{"compound": "Au8Al", "space_group": "I4/mmm", "system": "(101) surface, 10.8 Å film", "method": "HSEsol", "calculated band-gap energy [eV]": 0.00}
{"compound": "YZnPS", "space_group": "R-3m, no. 166", "method": "r2SCAN+D3(BJ)", "directionally averaged hole effective mass (harmonic mean) [m_0]": 0.406}
{"compound": "sodium neptunium oxide Na5NpO6", "space_group": "C2/m, no. 12", "system": "F incorporated on the O sublattice (FO) (site 1 of 2), 1 of 18 replaced", "method": "r2SCAN", "calculated E_LUMO − E_HOMO [eV]": 0.607}
{"compound": "palladium boride Pd2B", "space_group": "Pnnm, no. 58", "system": "(010) surface, 10.2 Å thick layer", "method": "r2SCAN", "D(E) averaged from about 0.2 eV below to about 0.2 eV above EF [states/eV per atom]": 0.271}